Simulation summary

r2SCAN predicts that crystalline V on amorphous Al2O3 (remark: a learned potential made the glass) has a work function of the separated electrode of 4.658 eV and an unrelaxed W_ad of 3.234 J m⁻². r2SCAN predicts that a Ni3Al electrode on Al2O3 (remark: a learned potential made the glass) has a work function of the separated electrode of 4.383 eV and an unrelaxed W_ad of 1.535 J m⁻². r2SCAN predicts that a largely disordered CdZr electrode on Al2O3, interfacial oxygen 7 nm⁻² (remark: a learned potential made the glass) has a work function of the separated electrode of 4.042 eV. r2SCAN gives Ru3Ba on amorphous ZrO2 (remark: a learned potential made the glass) a work function of the separated electrode of 2.368 eV and an unrelaxed W_ad of 1.975 J m⁻².